TlNbO(P₂O₇) [No. 14]
functional: DFT-r2SCAN
Pugh's ratio B/G: 1.38
speed of sound (longitudinal): 3.90 km/s
transverse sound velocity: 2.37 km/s
Debye-averaged speed of sound: 2.62 km/s
Debye temperature: 314 K
κ_min: 0.78 W m-1 K-1

DyMn₂O₅ [No. 55]
functional: r²SCAN+U
c-axis electron effective mass: 1.8 mₑ
electron effective mass along b: 21 mₑ
electron effective mass along the a axis: 27 mₑ